First-principles data

When an In atom (neighbours O at 2.08, 2.10, 2.11, 2.13 and 2.32 Å; nearest metal Ga at 3.14 Å; 3.81 Å from the defect) at an O vacancy (charge +1; the missing O was bonded to 1 In, 1 Ga and 2 Zn; nearest metals Ga at 1.6 Å, In at 2.1 Å, Zn at 2.5 Å, Zn at 2.5 Å and Zn at 3.7 Å) in amorphous InGaZnO4 (cooled at 3 K/ps) is calculated with LAK on r²SCAN geometries (remark: not checked against measurements; a learned potential made the glass; the isotropic part lacks core polarization; this form is never the stable one in HSE06), the isotropic ¹¹⁵In hyperfine coupling is 99.0 MHz, the principal ¹¹⁵In hyperfine value (smallest in size) is 97.0 MHz, the principal ¹¹⁵In hyperfine value (middle in size) is 97.0 MHz and the principal ¹¹⁵In hyperfine value (largest in size) is 101 MHz. We ran DD-PBE0 on HSE06 geometries on the V_O–Ge_Si center in α-quartz SiO₂ (charge +1, spin 1/2, about C1 symmetry, nucleus: Si with 4 O at 1.61 to 1.62 Å, 3.11 Å from the atom with the most spin) (remark: this charge is never the stable one; the isotropic part lacks core polarization) and found that its isotropic ²⁹Si hyperfine coupling a is -26.0 MHz and its axial ²⁹Si hyperfine coupling b (A∥ = a + 2b) is -2.24 MHz.